Simulation summary

We ran PBE on Zr₂AgC [No. 194] ((0001)-plane biaxial strain: +1%) and found that its electronic density of states near the Fermi level (within about 0.2 eV) is 0.880 states/eV per atom.

When a two-dimensional structure of TiSSe is calculated with r2SCAN, the electronic density of states near the Fermi level (within about 0.2 eV) is 0.181 states/eV per atom and the average in-plane Young's modulus of the sheet is 63.67 N/m.

We ran MS2 on Hf4PtSi3 [Pm] and found that its electronic density of states near the Fermi level (within about 0.2 eV) is 0.560 states/eV per atom.

We ran vdW-DF2 on MoReS₂Te₂ [No. 156] (+1.6% [0001] uniaxial strain, lateral dimensions fixed) and found that its electronic density of states near the Fermi level (within about 0.2 eV) is 0.455 states/eV per atom.